| crystal | symmetry | system | method | remark | result |
|---|---|---|---|---|---|
| Sr2HfZrO6 | C2/m | - | PBEsol | - | mean electron effective mass 0.61 m_e |
| Sb2SeTe2 | R3m | - | PBE+D3(BJ) | - | lattice constant a 4.193 Å; lattice constant c 29.10 Å; density 6.496 g/cm³; mean distance to the nearest neighbour 2.953 Å; mean spacing of the layers 9.699 Å |
| manganese diboride (MnB2) | P6/mmm | Fe dopant on a Mn site, site fraction 1/8 | PBEsol | - | density of states within about 0.4 eV of the Fermi level 0.334 states/eV per atom; spin polarisation near the Fermi level 15.93 %; net spin moment of the cell 0.768 μB; largest spin moment on one atom 2.202 μB |
| Sn3GeSi2N8 | Pm | neutral vacancy on the Si sublattice (site 2 of 2), 28-atom cell, μ_i = μ_i(pure element) | r2SCAN | doubtful: it includes the strain energy of another functional's geometry | formation energy 10.8 eV |
| Li2Si | R-3m | Zn dopant on a Li site (11-fold site), site fraction 1/16 | PW91 | - | density of states within about 0.4 eV of the Fermi level 0.198 states/eV per atom |
| NiPdGe2(110) surface | Pmm2 | d_slab = 7.3 Å | r2SCAN | doubtful | density of states within about 0.2 eV of the Fermi level 0.427 states/eV per atom |
| CuNiCo(11-20) surface | P3m1 | d_slab = 6.2 Å | PBEsol | - | density of states within about 0.2 eV of the Fermi level 1.142 states/eV per atom; spin polarisation near the Fermi level -69.92 %; largest spin moment on one atom 1.837 μB |
| CoPdTe4 | P2/m | neutral B interstitial, under -1.6% of biaxial strain in the (001) plane ({10-10} on the underlying hexagonal axes), 24-atom cell, from the pure elements | PBE | doubtful: it includes the strain energy of another functional's geometry | formation energy 2.5 eV |
| Al2InLuO6 | R3 | - | PBEsol | - | volume 10 Å³/atom |
| Al2GaN3 | P3m1 | Mg dopant on an Al site (site 1 of 4), doped with 25% magnesium | PBEsol+D3(BJ) | doubtful: the moment doesn't fit the electron count, so bands are partly filled on this k-mesh | net spin moment of the cell 0.881 μB; largest spin moment on one atom 0.294 μB |
| HfZr2TaS8 | - | Lu substituting for Zr (site 1 of 2) in a sheet, 1 in 4 | PBEsol | - | lattice constant a 6.201 Å; lattice constant b 7.138 Å; height between the outermost atoms 2.990 Å; mean distance from the doped site to its 6 nearest neighbours 2.621 Å; change in area per atom 2.206 % |
| LiC(100) surface | Immm | d_slab = 10.9 Å | optB88-vdW | doubtful: it includes the strain energy of another functional's geometry | surface energy 0.8 J/m2 |